First-principles data

[r²SCAN+rVV10] system of one C atom and a single unsupported 1H-MoS₂ sheet without defects, at the TS for diffusion through the layer (remark: bonds of the sheet break open): deformation energy of the sheet = 3.34 eV, net spin moment = 2 μB